SiH3N(CH3)2* on CsCl-structured RuSi(110), Ru/Si-terminated, precovered with 12.3 O nm⁻², supercell area of 0.97 nm²
functional: rev-vdW-DF2
remark: the surface itself rearranges; the layer rearranges into a lower form than its reference; an adsorbed state may be short-lived; it may split as it lands; the search may have missed a lower arrangement of the layer; may include a further rebuilding of the surface
maximum C-N bond length within the adsorbate: 1.45 angstrom
N–Si bond length in the adsorbate: 1.74 angstrom
maximum Si-H bond length within the adsorbate: 1.50 angstrom